Compound & Case & Method & Remark & Result \\
\hline
Mo(110) surface with a 1/2 ML (2×1) oxygen overlayer in threefold sites & surface Mo atom (bonded to H, O and 10 Mo; 1.2 Å below the adsorbate-free surface's top heavy atom) beside reacted MeSH (split into CH3S (on Mo) and H (on Mo)), adsorbed at a surface density of 0.89 × 10¹⁴ per cm² & r²SCAN+rVV10 & other products may be lower & bond length Mo-H 1.99 Å; bond length Mo-O 2.04 Å; shortest bond length Mo-Mo 2.60 Å; longest bond length Mo-Mo 3.20 Å \\
pristine W(110) & Mo atom (in C8H22MoN4; bonded to H and 4 N, and to 2 W of the surface) of reacted Mo(NMe2)4 (split into C8H22MoN4 (on W) and 2 × H (on W)), adsorbed at a surface density of 0.88 × 10¹⁴ per cm² & r²SCAN+rVV10 & other products may be lower & bond length Mo-H 1.84 Å; shortest bond length Mo-N 2.04 Å; longest bond length Mo-N 2.31 Å; shortest bond length Mo-W (to the surface) 2.60 Å; longest bond length Mo-W (to the surface) 2.64 Å; height above the adsorbate-free surface's top heavy atom 2.1 Å \\